crystal, space group, case, functional, remark, result, measured
InGaN2, Pmn21, "(100) surface, 8.5 Å film", PET-OMat-S (machine-learned potential), -, surface energy 1.26 J m-2, -
indium gallium aluminum arsenide InGaAlAs3, #8, -, GGA-PBE, -, cell parameter a 13.80 Å; b-axis length 4.162 Å; c 5.889 Å, -
ordered W0.5Mo0.5Se0.5Te1.5, #12, "two-dimensional (2D) nanosheet, 1 layer", HSE06@PBE, doubtful, valence band maximum below the vacuum level 5.08 eV, -
Ge3Si2C, #8, "(010) slab, 3.6 Å film", GGA-PBEsol, -, electron affinity (EA) 4.21 eV, -
rh-indium sesquioxide, -, -, PBEsol+D3(BJ), doubtful: it includes the strain energy of another functional's geometry, formation enthalpy -1.69 eV per atom, "formation enthalpy = -925.92 kJ/mol (α, 298 K)"
R8 germanium, -, "neutral interstitial C (C_i), 32-atom cell", r2SCAN meta-GGA, -, density of states within about 0.4 eV of the Fermi energy 0.158 states/eV per atom, -
Al3P2As, Cm, -, GGA-PBEsol, -, atomic volume 21.3 A^3/atom, -
Ru2IrCo, I4/mmm, "(100) surface, 3.7 Å film", GGA-PBE, -, density of states within about 0.2 eV of the Fermi energy 2.030 states/eV per atom, -